Ti(CH3)* → Ti* + CH3* on the N/Ti-terminated (100) surface of TiN / r2SCAN+rVV10//rev-vdW-DF2 (remark: this method puts whole depositions too far uphill) / reaction energy (each species adsorbed separately) 1.10 eV
elementary step Ta(CH3O)3(NH)* → Ta(CH3OH)(CH3O)2N* on the N termination of ε-TaN(10-11) / r2SCAN+rVV10//rev-vdW-DF2 (remark: this method puts whole depositions too far uphill) / reaction energy (each species adsorbed separately) 0.89 eV
bare monoclinic HfO2(001), etch step *OH + *OH → *O + H2O(g) (H2O forming from OH and a neighbouring OH; once the site has reacted with 2 HBr), 1.06 nm² cell / ωB97M-V//r2SCAN+rVV10 (remark: not checked against measurements; the initial surface may have a lower form; the product is barely a minimum; the surface is metastable, as it has a lower form) / reaction energy (to the adsorbed products, before desorption) 1.48 eV
reaction RuCl2(CO)3* + O* → RuCl2(CO)2* + CO2* on the Ru(0001) surface / r2SCAN+rVV10//rev-vdW-DF2 (remark: this method puts whole depositions too far uphill) / reaction energy (each species adsorbed separately) 0.71 eV